DFT results

According to HSE06, the (110) surface of MnIrCoAl [F-43m] (4.1 Å film) (remark: doubtful) has a work function of 4.5 eV.

At the PBEsol level, the (0 1 0) surface of Sr₅Ca intermetallic [Pmmn] (thickness t = 12.5 Å) shows a work function of 2.5 eV.

According to HISS, the (112̄0) surface of Mn₂AuN (manganese gold nitride) [R3̄m] (thickness t = 5.7 Å) (remark: doubtful: this k-mesh is coarse for a metal) has a work function of 4.0 eV.

At the r2SCAN level, the (1 1 0) surface of ordered Hf₀.₂Ti₀.₈C [I4/m] (thickness t = 9.8 Å) shows a work function of 4.3 eV.

At the LDA level, a (11-20) film of CaLa2P (about 8 Å thick (on the ordered crystal's own axes), with Mg for the outermost Ca) shows a work function of 2.9 eV.

According to r2SCAN, the (100) surface of Ni4GeSi [Pmn21] (5.6 Å film) has a work function of 4.9 eV.

At the PBEsol level, the (010) surface of CoPS [Pmn21] (8.7 Å film) shows a work function of 5.1 eV.

At the MS1 level, a 2D slab of Sn₂Te₂Se shows a work function of 4.8 eV.

At the PBEsol level, the (10-10) surface of LaPdIn [P-62m] (19.7 Å film) shows a work function of 2.9 eV.

At the r2SCAN level, the (1 1 0) surface of RuRhAlSi (ruthenium rhodium aluminum silicide) [F4̄3m] (thickness t = 8.3 Å) shows a work function of 4.9 eV.

According to PBEsol, the (001) surface of W2Mo [Cmcm] (8.9 Å film) has a work function of 4.8 eV.

According to HSE06, the (0 0 1) surface of In₄Bi intermetallic [C2/m] (thickness t = 5.5 Å) (remark: doubtful) has a work function of 3.8 eV.